Calculations on Sc5Te3 [P6_3/mcm] with DFT (r2SCAN) yield a lattice constant a of 8.518 Å and a lattice constant c of 5.785 Å.